First-principles data

compound & space group & system & measured & functional & theoretical lowest direct bandgap [eV] \\
\hline
Al2GeSe(110) & I-42d, tetragonal & 10.1 Å thick layer & - & HSE06 & 1.230 \\
Rh2O3(II)-type gallium(III) oxide & - & - & Ga2O3 (β, monoclinic, C2/m): smallest direct gap = 4.76 eV & PBEsol & 2.595 \\
LuCuO3 & Pnma & (100) surface, 12.2 Å film & - & HSE06 & 1.812 \\
ordered Mg0.5Hg0.25Zn0.25Te(11-20) & P3m1, trigonal & 4.5 Å thick layer & - & HSE06 & 3.144 \\